DFT results

| crystal | space group | system | functional | d_min(Cu–S), q = -3 [Å] | distance of the Cu atom from the lattice site, charge -3 [Å] |
|---|---|---|---|---|---|
| 3R-molybdenum(IV) sulfide | R3m | Cu dopant on a Mo site (Cu_Mo) | DD-RSH-CAM | 2.30 | 0.49 |